{"formula": "O vacancy with extra NH, near the a-HfO2/a-InGaZn4O7 interface", "case": "0.6 Å into the amorphous InGaZn4O7 from interface 1", "xc": "HSE06", "remark": "one site in one model; a metastable level; the glass itself may hold the carrier; the passivant doesn't stay bonded at the defect; this method missed its lab check", "ε(+3/+2) − E_VBM, a-InGaZn4O7 [eV]": 1.99}